[r2SCAN+rVV10] calcium nickel phosphide Ca5Ni9P7 (space group P-6, hexagonal): total magnetic moment per atom = 0.00 Bohr magnetons per atom